{"formula": "clean MgO(100)", "case": "intact adsorbed SiH2(NHtBu)2, adsorbed at a surface density of 0.71 × 10¹⁴ per cm²", "xc": "r²SCAN on r²SCAN+rVV10 geometries", "ΔVL on adsorption with respect to the adsorbate-free substrate [eV]": -0.10}
{"formula": "gaseous AlH(OMe)2", "case": "name: hydridodimethoxoaluminium", "xc": "binary-encounter-Bethe (BEB) theory on Hartree-Fock orbitals with an ωB97M-V threshold", "remark": "this method missed its lab check", "total electron ionization (EI) cross-section maximum [Å²]": 11.4}
{"formula": "RhCl(CO)2(ads) → RhCl(CO)(ads) + CO(ads) on Zn-covered Rh(111), initial Zn coverage 15.9 atoms nm⁻²", "case": "periodic surface cell of 1.01 square nanometres", "xc": "harmonic transition-state theory on RPBE//rev-vdW-DF2", "remark": "may be too fast, as any rise to the separated fragments isn't counted", "log10 of the reactive sticking coefficient at 300 °C": -5.4}
{"formula": "H/Si(110) (H-capped everywhere but the reacting site)", "case": "band of the antisymmetric Si-H stretch of SiH3 bonded to Ge (one mode per cell) at the reacting site after the step Si2H6(g) → SiH3* + SiH3* (at two bonded surface atoms (bare Si and bare Ge)), slab model with a cell area of 1.3 nm²", "xc": "rev-vdW-DF2", "remark": "not checked against measurements; the product may have lower forms", "surface-normal component of the infrared intensity per cell [km/mol]": 0.1}
{"formula": "near-interface Si dangling bond (3 × N back bonds) with CH3 added, Si3N4 on polar GaN faces", "case": "1.0 Å into amorphous Si3N4 from interface 2 (N face, (000-1), of GaN)", "xc": "HISS", "remark": "one site in one model; shallow levels aren't counted; a lower structure may be missing", "charge state with the lowest formation energy at every Fermi level in the GaN gap [e]": 0.00}
{"formula": "subsurface oxygen occupying an interstitial position in Al-terminated RuAl(100)", "case": "4 O* per cell, areal density 5.6 nm⁻², weakest-binding one moved to its minimum-energy site 2.15–4.3 Å under the surface, other O* staying adsorbed", "xc": "r²SCAN+rVV10 on rescaled rev-vdW-DF2 geometries", "remark": "the same calculation in rev-vdW-DF2 missed its lab check on pure metals", "ΔE vs. O(ads) [eV]": 2.83}
{"formula": "ordered Hf0.5Zr0.5O2", "sg": "P21", "case": "Sr replacing Zr, alloy with ordered site occupancies", "xc": "r²SCAN with HSE06 band edges", "remark": "the carriers may be the host's own; a charge may not be stable", "max. stable charge state q [e]": 2}
{"formula": "a-InGaZnO4 (6.9 OH/nm²)", "case": "band of the O-H stretch of weakly hydrogen-bonded OH bonded to two Zn (one mode per cell) at the reacting site after the step O-H* + O-AlCl2* → (O)2AlCl* + HCl (earlier: AlCl3 monomer binds at O-H and loses Cl as HCl), slab model with a cell area of 1.2 nm²", "xc": "r²SCAN+rVV10", "remark": "not checked against measurements; one small patch, and a learned potential made the glass; other bonds also changed, which the equation doesn't show; the product may have lower forms", "surface-normal component of the infrared intensity per cell [km/mol]": 82}
{"formula": "solid Zn2(C7H21N2SSi2)2(Me)2 (C7H21N2SSi2 has SMILES C[S+]([N-][Si](C)(C)C)[N-][Si](C)(C)C)", "case": "4 formula units per primitive cell of the P21/c molecular crystal", "xc": "rev-vdW-DF2", "d_avg(Zn–N) [angstrom]": 2.041, "d_avg(Zn–C) [angstrom]": 1.973, "minimum intermolecular H–H distance [angstrom]": 2.16, "min. intermol. S-H dist. [angstrom]": 2.94, "min. intermol. C-H dist. [angstrom]": 2.84}
{"formula": "O vacancy with added 2 H near the interface of SiO2 on the polar faces of 4H-SiC", "case": "depth 2.6 Å from interface 1 into amorphous SiO2, 4H-SiC Si face (0001)", "xc": "r2SCAN", "remark": "one site in one model; includes a wider rearrangement of the stack; its rebonding leaves an atom further out short of a bond; not checked against measurements", "binding energy (positive if bound) relative to 2 separate atoms of interstitial H 4.1 Å into the amorphous SiO2 (Fermi level at the VBM of 4H-SiC) [eV]": 1.27}
{"formula": "3C-SiC", "sg": "F-43m", "case": "Cr on Si's site, 3C polytype, charge 0, spin 1, about Td symmetry, nucleus: Cr with 4 C at 1.95 Å, part of the defect and with the most spin", "xc": "PBEsol on HSE06 geometries", "remark": "not checked against measurements", "nuclear quadrupole coupling e²qQ/h of ⁵³Cr [MHz]": 0.00}
{"formula": "IrAl", "sg": "Pm-3m", "case": "K on Ir's site", "xc": "r2SCAN", "K Bader charge [e]": 0.40, "local magnetic moment on K [Bohr magnetons]": 0, "trace of the relaxation volume tensor [Å^3]": 11.4, "shortest K-Al interatomic distance [angstrom]": 2.69, "shortest K-Ir interatomic distance [angstrom]": 3.03}
{"formula": "C at the Σ9 (114)[1-10] symmetric tilt boundary in face-centred cubic Ir", "case": "interstitial, 3.19 solute atoms/nm²", "xc": "PBEsol + Landauer transport", "remark": "the same calculation in r2SCAN missed its lab check on pure metals' clean boundaries; a lower structure may exist; may not be converged", "change in specific resistance relative to the clean grain boundary [fΩ m²]": 0.075, "areal resistance [fΩ m²]": 0.618, "R̄ [%]": 56.1, "areal Landauer conductance [×10¹⁵ S/m²]": 0.9070}
{"formula": "F⁻-induced Sn–O bond scission in the SnO2 model cluster Sn(OH)3-OSn(OH)3 in water", "case": "1 M etchant, 6 more waters treated explicitly, bond from the metal to the incoming group forms first", "xc": "ωB97M-V/C-PCM//B3LYP-D4", "remark": "this method missed its lab check; rough, as its top isn't a saddle; the metal has fewer neighbors than in many solids, so may react far more easily than its film; the metal may hold too few waters; ωB97M-V's barriers on metals are below measured ones; forms with a further bridge, which can be much lower, were left out", "maximum Gibbs energy rise from the reactants or any minimum to a later transition state at 25 °C [kJ/mol]": 49.9, "log10 k (Eyring, per bond, k in s⁻¹, 25 °C, 1 M etchant)": 4.1}
{"formula": "Al2O3/4H-SiC(0001)", "case": "O atom (bonded to 1 H at 0.96 Å and 2 Al at 1.82 to 1.98 Å; bonded to the added H; 3.2 Å into the amorphous Al2O3 from the interface at the Si face (0001) of 4H-SiC) at interstitial H (charge +1; 4.0 Å into the amorphous Al2O3 from the interface at the Si face (0001) of 4H-SiC) in a stack", "xc": "r²SCAN ΔSCF on HSE06 geometries", "remark": "atoms' shifts narrowly missed their lab check; one small model of the interface", "ΔBE (O 1s, same atom, with defect minus without) [eV]": 3.56}
{"formula": "sapphire (aluminum oxide)", "case": "La-Ga pair (La_Al–Ga_Al), charge -2, atom: O with 2 Al at 1.77 to 1.86 Å and 1 La at 2.10 Å, 2.1 Å from the defect", "xc": "r²SCAN ΔSCF", "remark": "such values missed their lab check", "O 1s core-level shift relative to the perfect crystal [eV]": -2.51, "initial-state O 1s binding-energy shift with respect to the pristine crystal [eV]": -1.98, "final-state relaxation contribution to the O 1s BE shift from the perfect-lattice value [eV]": -0.53}